First-principles data

HfIr3 (space group Pm-3m) / revPBE / lowest optical phonon at the zone centre (negative if imaginary) 131.6 cm⁻¹
B2 MgAg (space group Pm-3m), +4.5% biaxial strain in the (001) plane, other dimensions held / DFT-PBEsol / lowest optical phonon at the zone centre (negative if imaginary) 171.5 cm⁻¹ / resistivity from phonons at 300 K (in the basal plane) 5.344 μΩ cm / resistivity from phonons at 300 K (along c) 5.334 μΩ cm / electron-phonon coupling constant λ 0.319 / electrons' mean free path at 300 K 18.70 nm; vs experiment: unstrained MgAg (Pm-3m): resistivity = 4.873 μΩ cm